Computed values

We ran r²SCAN + SOC on rock-salt PrN (remark: The undoped crystal's own electrons and holes change the coefficient by 10 μV/K or more up to 10¹⁹ per cm³ at 300 K, up to 10²⁰ at 600 K and up to 10²⁰ at 900 K, and the second set's often at heavier doping and lower temperature too. Those values, of which some even have their sign reversed, hang on the gap, and on giving electrons and holes the same relaxation time. r2SCAN usually makes a gap too narrow. In the DFT code and without spin-orbit coupling, HSE06 gives these bands a gap of 0.54 eV) and found that its Seebeck coefficient at zero doping and T = 300 K is -76 μV/K, its Seebeck coefficient at zero doping and T = 600 K is -43 μV/K and its Seebeck coefficient at zero doping and T = 900 K is -26 μV/K. We ran r²SCAN on Sr₂YAlS₅ (Cmc2₁) and found that its stiffness coefficient c44 is 24.0 GPa, its stiffness coefficient c55 is 38.6 GPa and its stiffness coefficient c66 is 33.6 GPa.